First-principles data

| Formula | System | Theory | Remark | E − E_ref (ref.: bulk monoclinic P21/c with isolated H2O at 0 K) [meV per cation] |
|---|---|---|---|---|
| vacuum-separated ZrO2 (001) slab containing 6 cation layers and constructed from the monoclinic structure (space group P21/c) | with 4 H2O taken up on each face per 27 Å² cell | HSE06 on r2SCAN+rVV10 geometries | not checked against measurements | -190.7 |